Calculated properties

| formula | case | method | remark | result |
|---|---|---|---|---|
| gas-phase reaction Sn(OMe)4 + H2O → Sn(OH)(OMe)3 + MeOH | - | transition-state theory on r2SCAN-D4//PBE0-D3(BJ) | not checked against measurements; the saddle lies below the separated products; the reactants first form a complex; the barrier from the reactants' complex may be much higher | log10 of the pseudo-first-order rate constant in s⁻¹ at 100 Pa of co-reactant and 200 °C 5.0; log10 of the pseudo-first-order rate constant in s⁻¹ at 100 Pa of co-reactant and 300 °C 4.6; log10 of the pseudo-first-order rate constant in s⁻¹ at 100 Pa of co-reactant and 400 °C 4.2 |
| gas-phase reaction Hf(OEt)4 + NH3 → Hf(NH2)(OEt)3 + EtOH | - | transition-state theory on PBE0-D3(BJ) | not checked against measurements; the saddle lies below the separated products; the barrier from the reactants' complex may be much higher | log10 of the pseudo-first-order rate constant in s⁻¹ at 100 Pa of co-reactant and 200 °C -3.4; log10 of the pseudo-first-order rate constant in s⁻¹ at 100 Pa of co-reactant and 300 °C -2.6; log10 of the pseudo-first-order rate constant in s⁻¹ at 100 Pa of co-reactant and 400 °C -2.0 |
| gas-phase reaction WOCl4 + H2 → W(O)HCl3 + HCl | - | transition-state theory on CCSD(T)//PBE0-D3(BJ) | not checked against measurements | log10 of the pseudo-first-order rate constant in s⁻¹ at 100 Pa of co-reactant and 200 °C -13.0; log10 of the pseudo-first-order rate constant in s⁻¹ at 100 Pa of co-reactant and 300 °C -10.0; log10 of the pseudo-first-order rate constant in s⁻¹ at 100 Pa of co-reactant and 400 °C -7.9 |
| gas-phase reaction SiI4 + H2S → SiI3(SH) + HI | - | transition-state theory on ωB97M-V//PBE0-D3(BJ) | not checked against measurements; the barrier from the reactants' complex may be much higher | log10 of the pseudo-first-order rate constant in s⁻¹ at 100 Pa of co-reactant and 200 °C -12.4; log10 of the pseudo-first-order rate constant in s⁻¹ at 100 Pa of co-reactant and 300 °C -9.7; log10 of the pseudo-first-order rate constant in s⁻¹ at 100 Pa of co-reactant and 400 °C -7.7 |
| gas-phase reaction MoF5 + NH3 → MoF4(NH2) + HF | - | transition-state theory on r2SCAN-D4//PBE0-D3(BJ) | not checked against measurements; the reactants first form a complex; the barrier from the reactants' complex may be much higher | log10 of the pseudo-first-order rate constant in s⁻¹ at 100 Pa of co-reactant and 200 °C 2.4; log10 of the pseudo-first-order rate constant in s⁻¹ at 100 Pa of co-reactant and 300 °C 2.4; log10 of the pseudo-first-order rate constant in s⁻¹ at 100 Pa of co-reactant and 400 °C 2.3 |
| gas-phase reaction VH4 + NH3 → VH3(NH2) + H2 | - | transition-state theory on ωB97M(2)//PBE0-D3(BJ) | not checked against measurements; the reactants first form a complex; the barrier from the reactants' complex may be much higher; at the collision or kT/h limit | log10 of the pseudo-first-order rate constant in s⁻¹ at 100 Pa of co-reactant and 300 °C 7.0; log10 of the pseudo-first-order rate constant in s⁻¹ at 100 Pa of co-reactant and 400 °C 6.9 |
| gas-phase reaction Ir(MeCp)(chd) + HF → IrF(chd) + MeCpH | chd: 1,3-cyclohexadiene | transition-state theory on CCSD(T)//PBE0-D3(BJ) | not checked against measurements; the saddle lies below the separated products; the barrier from the reactants' complex may be much higher | log10 of the pseudo-first-order rate constant in s⁻¹ at 100 Pa of co-reactant and 200 °C -13.6; log10 of the pseudo-first-order rate constant in s⁻¹ at 100 Pa of co-reactant and 300 °C -10.7; log10 of the pseudo-first-order rate constant in s⁻¹ at 100 Pa of co-reactant and 400 °C -8.7 |
| gas-phase reaction W(OtBu)6 + NH3 → W(NH2)(OtBu)5 + tBuOH | - | transition-state theory on ωB97M-V//PBE0-D3(BJ) | not checked against measurements; the barrier from the reactants' complex may be much higher | log10 of the pseudo-first-order rate constant in s⁻¹ at 100 Pa of co-reactant and 200 °C -20.2; log10 of the pseudo-first-order rate constant in s⁻¹ at 100 Pa of co-reactant and 300 °C -16.5; log10 of the pseudo-first-order rate constant in s⁻¹ at 100 Pa of co-reactant and 400 °C -13.9 |
| the gas-phase reaction MoO2Br2 + SiH4 → MoO2HBr + SiH3Br | - | transition-state theory on PBE0-D3(BJ) | not checked against measurements | log10 of the pseudo-first-order rate constant in s⁻¹ at 100 Pa of co-reactant and 200 °C -8.2; log10 of the pseudo-first-order rate constant in s⁻¹ at 100 Pa of co-reactant and 300 °C -6.3; log10 of the pseudo-first-order rate constant in s⁻¹ at 100 Pa of co-reactant and 400 °C -4.9 |
| gas-phase reaction Pt(MeCp)Me3 + NH3 → Pt(MeCp)Me2(NH2) + CH4 | - | transition-state theory on PBE0-D3(BJ) | not checked against measurements; the barrier from the reactants' complex may be much higher | log10 of the pseudo-first-order rate constant in s⁻¹ at 100 Pa of co-reactant and 200 °C -18.2; log10 of the pseudo-first-order rate constant in s⁻¹ at 100 Pa of co-reactant and 300 °C -14.6; log10 of the pseudo-first-order rate constant in s⁻¹ at 100 Pa of co-reactant and 400 °C -12.0 |
| gas-phase reaction HfMe4 + H2O → HfMe3(OH) + CH4 | - | transition-state theory on r2SCAN-D4//PBE0-D3(BJ) | not checked against measurements; a structure keeps a stray imaginary mode; the reactants first form a complex; the barrier from the reactants' complex may be much higher | log10 of the pseudo-first-order rate constant in s⁻¹ at 100 Pa of co-reactant and 200 °C 4.6; log10 of the pseudo-first-order rate constant in s⁻¹ at 100 Pa of co-reactant and 300 °C 4.3; log10 of the pseudo-first-order rate constant in s⁻¹ at 100 Pa of co-reactant and 400 °C 4.2 |
| gas-phase reaction Co(MeCp)(C2H4)2 + H2 → CoH(C2H4)2 + MeCpH | - | transition-state theory on r2SCAN-D4//PBE0-D3(BJ) | not checked against measurements; the products need a change of spin; a lower saddle may have been missed; oxidative addition wasn't searched | log10 of the pseudo-first-order rate constant in s⁻¹ at 100 Pa of co-reactant and 200 °C -15.7; log10 of the pseudo-first-order rate constant in s⁻¹ at 100 Pa of co-reactant and 300 °C -12.1; log10 of the pseudo-first-order rate constant in s⁻¹ at 100 Pa of co-reactant and 400 °C -9.5 |
| the gas-phase reaction AlI3 + H2S → AlI2(SH) + HI | - | transition-state theory on CCSD(T)//PBE0-D3(BJ) | not checked against measurements; the saddle lies below the separated products; the barrier from the reactants' complex may be much higher | log10 of the pseudo-first-order rate constant in s⁻¹ at 100 Pa of co-reactant and 200 °C 0.6; log10 of the pseudo-first-order rate constant in s⁻¹ at 100 Pa of co-reactant and 300 °C 1.0; log10 of the pseudo-first-order rate constant in s⁻¹ at 100 Pa of co-reactant and 400 °C 1.4 |
| gas-phase reaction PH2(tBu) + H2O → PH(tBu)(OH) + H2 | - | transition-state theory on PBE0-D3(BJ) | not checked against measurements; the barrier from the reactants' complex may be much higher | log10 of the pseudo-first-order rate constant in s⁻¹ at 100 Pa of co-reactant and 200 °C -24.9; log10 of the pseudo-first-order rate constant in s⁻¹ at 100 Pa of co-reactant and 300 °C -20.1; log10 of the pseudo-first-order rate constant in s⁻¹ at 100 Pa of co-reactant and 400 °C -16.8 |
| the gas-phase reaction Mo(acac)3 + NH3 → Mo(NH2)(acac)2 + Hacac | acac: acetylacetonato | transition-state theory on r2SCAN-D4//PBE0-D3(BJ) | not checked against measurements; the saddle lies below the separated products; the barrier from the reactants' complex may be much higher | log10 of the pseudo-first-order rate constant in s⁻¹ at 100 Pa of co-reactant and 200 °C -12.2; log10 of the pseudo-first-order rate constant in s⁻¹ at 100 Pa of co-reactant and 300 °C -9.6; log10 of the pseudo-first-order rate constant in s⁻¹ at 100 Pa of co-reactant and 400 °C -7.7 |
| gas-phase reaction Co(MeCp)2 + HF → Co(MeCp)F + MeCpH | - | transition-state theory on PBE0-D3(BJ) | not checked against measurements; a ground state's spin is unsure; the products need a change of spin; the barrier from the reactants' complex may be much higher | log10 of the pseudo-first-order rate constant in s⁻¹ at 100 Pa of co-reactant and 200 °C -5.1; log10 of the pseudo-first-order rate constant in s⁻¹ at 100 Pa of co-reactant and 300 °C -3.7; log10 of the pseudo-first-order rate constant in s⁻¹ at 100 Pa of co-reactant and 400 °C -2.7 |